DFT results

According to PBEsol, Co3RhNi2 in P3m1 has a formation energy of 0.07 eV/atom.
At the r²SCAN level, Sc2AlCo3 in R-3m (on the lattice of Sc2FeCo3) shows a bulk modulus B of 152 GPa.
At the DD-r²SCANH level, MgCdSe2 in Amm2 ((100) plane strained biaxially by +1%) shows a theoretical bandgap of 2.88 eV.
According to PET-OMat-S (machine-learned potential), CuAu-ordered copper aluminum disulfide has a formation energy of -0.81 eV/atom.
According to WC, Cd4Ag4Bi3Sb in I4mm has a DOS within ~0.4 eV of E_F of 0.338 states/eV per atom.
At the PBEsol level, Mn2CoSi in F-43m (cell parameters taken from Mn2CoZn) (remark: doubtful) shows a DOS within ~0.2 eV of E_F of 0.804 states/eV per atom, an average v_F of 1.303 10⁵ m/s, a spin polarisation in the vicinity of the Fermi level of 96.99 % and a highest spin moment of any atom of 2.787 Bohr magnetons.
In the lab, unstrained Pr2O3 (A-type (hexagonal La2O3 type), P-3m1) shows a = 3.85, c = 6 Å. In the lab, unstrained Pr2O3 (hexagonal, P-3m1) shows a density of 7.07 g/cm³ (printed as relative density). At the PBEsol level, praseodymium(III) oxide in P-3m1 ((11-20) plane strained biaxially by -1.2%) shows a unit-cell edge length a of 3.758 Å, a c of 5.788 Å, a calculated density of 7.650 g/cm³, a ⟨d_NN⟩ of 2.330 Å, a min. O–1NN distance of 2.274 Å and a longest O–X distance (X = first-shell neighbor) of 2.610 Å.
According to rVV10, C8H12S4 in P-1 (external pressure of 4.5 GPa) (remark: doubtful: the cell isn't fully relaxed) has a V/N of 9.0 Å3/atom.
According to r²SCAN, MoAu5 in P-62m ((0001) plane strained biaxially by +2%) has a DOS within ~0.2 eV of E_F of 0.519 states/eV per atom, a spin polarisation in the vicinity of the Fermi level of 8.56 %, a highest spin moment of any atom of 1.381 Bohr magnetons, an energy difference ΔE with respect to the unstrained lattice of 10.47 meV/atom and an average in-plane stress (σ_xx + σ_yy)/2 (tensile > 0) of 4.292 GPa.
At the PBEsol+DMFT level, Fe2Ru9Cu in P4/mmm ((001) plane strained biaxially by -1.5%) shows a maximum PM-phase persistent d-shell moment of 0.510 Bohr magnetons, a max. d-shell μ_inst of 1.953 Bohr magnetons and an effective mass enhancement of 1.349.
According to r²SCAN, Sn4Pb2STe5 in P3m1 has a V/N of 31.7 Å3/atom.
At the r²SCAN+D3(BJ) level, ZnBi2 in P6/mmm shows a theoretical bandgap of 0.00 eV.